When a (001)-cut slab of In (~7 Å thick, outermost In replaced by Al) is calculated with optB86b-vdW, the work function φ is 3.93 eV.
When a (110)-oriented ZrTaC2 surface [P4/mmm] (9.2 Å thin film) is calculated with PBE, the work function φ is 3.43 eV.